First-principles data

kagome metal Bi5Ti3Cs; r2SCAN+rVV10; density 8.04 g/cm^3; E_hull (compound itself excluded from the hull) -47 meV/atom; cohesive energy 3.51 eV/atom; electronic DOS g(EF) 0.51 per eV per atom
zinc molybdate (ZnMoO4) (space group P2/c); r2SCAN meta-GGA; density 5.72 g/cm^3; E_hull (compound itself excluded from the hull) -26 meV/atom; cohesive energy 5.06 eV/atom [experiment: ZnMoO4 (P-1): density = 4.34 g/cm³]
TiGe7O16 (space group Fmmm); r2SCAN meta-GGA; density 5.95 g/cm^3; E_hull (compound itself excluded from the hull) 15 meV/atom; cohesive energy 5.21 eV/atom
TiCu2Se3 (space group C222); r2SCAN+rVV10; density 5.29 g/cm^3; E_hull (compound itself excluded from the hull) 40 meV/atom; cohesive energy 4.27 eV/atom
Mo2WGaCuO8 (space group Cmc21); r2SCAN meta-GGA; density 7.56 g/cm^3; E_hull (compound itself excluded from the hull) 106 meV/atom; cohesive energy 5.62 eV/atom
Ga4ZnK6Ge17Si12 (space group F-43m); r2SCAN meta-GGA; density 4.03 g/cm^3; E_hull (compound itself excluded from the hull) 25 meV/atom; cohesive energy 3.62 eV/atom
cadmium diarsenide (CdAs2) (space group I4122); r2SCAN+rVV10; density 5.83 g/cm^3; cohesive energy 2.62 eV/atom [experiment: density = 5.8 g/cm³ (tetragonal)]
CsBiC2O6 (space group P21); r2SCAN+rVV10; density 5.02 g/cm^3; E_hull (compound itself excluded from the hull) 31 meV/atom; cohesive energy 5.18 eV/atom
MoMg2B6 (space group P6/mmm); r2SCAN meta-GGA; density 4.28 g/cm^3; cohesive energy 5.45 eV/atom; electronic DOS g(EF) 0.134 per eV per atom
Al4Zn (space group I4/m); r2SCAN meta-GGA; density 3.67 g/cm^3; E_hull (compound itself excluded from the hull) 29 meV/atom; cohesive energy 3.14 eV/atom; electronic DOS g(EF) 0.34 per eV per atom
SnTiF6 (space group R-3); r2SCAN meta-GGA; density 3.70 g/cm^3; cohesive energy 4.82 eV/atom
ZrBeN2 (space group P3m1); r2SCAN meta-GGA; density 5.00 g/cm^3; E_hull (compound itself excluded from the hull) 192 meV/atom; cohesive energy 6.14 eV/atom